compound & space group & case & theory & remark & electron band mass [m₀] \\
\hline
HgInTeI & P3m1 & +0.8% biaxial strain in the (0001) plane & MGGAC & - & 0.20 \\
MgCu$_{2}$I$_{4}$ & No. 121 & - & r2SCAN & - & 0.25 \\
C$_{20}$H$_{8}$Se$_{2}$ & No. 14 & - & r2SCAN+D3(BJ)-ATM & - & 5.59 \\
CuS2C2O6H6 & P-1 & - & r2SCAN+D3(BJ) & doubtful & 4.40 \\
InAlO$_{3}$ & No. 161 & -1.5% biaxial strain parallel to (0001), zero out-of-plane strain & optB88-vdW & - & 0.32 \\
Ag$_{4}$CuCl$_{5}$ & No. 160 & - & PBEsol & doubtful: the gap is so narrow that the bands may be inverted & 0.22 \\
CB4Cl6O & R3m & at 0.5 GPa & r2SCAN+D3(BJ) & doubtful & 2.07 \\
HfZrSi2C4 & P3m1 & - & LDA & doubtful & 0.66 \\
Cs2HfClBr5 & I4mm & on the lattice of Cs2TiClBr5 & LAK & doubtful & 1.50 \\
PbSi$_{4}$O$_{9}$ & No. 188 & - & r2SCAN & - & 0.95 \\
Sc2GeO4 & R-3m & - & PBEsol & - & 0.60 \\
InVO$_{4}$ & No. 88 & +4.5% [100]/[001] shear strain & rMS-RPBEl & - & 1.07 \\
SO$_{2}$ & No. 41 & at a pressure of 0.5 GPa & LDA & - & 1.57 \\
Cu$_{2}$HgSiS$_{4}$ & No. 121 & - & PBEsol & - & 0.13 \\
LiCdI$_{3}$ & No. 12 & - & PBEsol+D3 & - & 0.35 \\
Zn$_{4}$S$_{2}$SeTe & No. 156 & uniaxial strain ∥ [0001]: +2%, transverse dimensions constant & r2SCAN & - & 0.16 \\
LaAuO2 & Pnnm & - & r2SCAN & - & 0.42 \\
Na2BeGeP2 & P3m1 & - & r2SCAN & - & 0.40 \\
K$_{4}$CuAgSbBi & No. 8 & uniaxial strain ε = +0.5% along [001] & PBEsol & - & 0.27 \\
BaSrLi$_{2}$S$_{2}$F$_{2}$ & No. 99 & - & PBEsol & - & 0.56 \\
C$_{2}$H$_{7}$N$_{3}$O$_{2}$ & No. 2 & biaxial ε$_{∥}$ = -2.4%, (010) plane & r2SCAN & - & 3.40 \\
In2HfZrF10 & Cm & on the lattice of In2ZrTiF10 & r2SCAN & doubtful & 3.42 \\
Ca$_{2}$CdO$_{3}$ & No. 12 & - & PBEsol & - & 0.32 \\
Mg$_{4}$SnSiO$_{8}$ & No. 156 & uniaxial strain ε = +1% along [1-100] & PBEsol & - & 0.41 \\